DFT results

| Formula | Symmetry | System | Functional | Calculated band-gap energy [eV] |
|---|---|---|---|---|
| Sr2TiSnO6 | No. 166 | 2 + 2 superlattice | optB86b-vdW | 2.4 |
| ordered GaP0.5As0.25Sb0.25 | No. 82 | - | HSE06@PBE | 1.4 |
| ordered Hf0.5Zr0.5O2 | No. 29 | 2 + 2 superlattice | HSE06@PBE | 6.1 |
| Sr2Ca2As2O | No. 35 | 2 + 2 superlattice | HSE06@PBE | 2.1 |